DFT results

rhombohedral NaNdSe2 [R-3m, #166] | r²SCAN | volume: 27.2 Å³ per atom
CoRu3 [P4/mmm] | SevenNet-0 (machine-learned potential) | volume: 13.5 Å³ per atom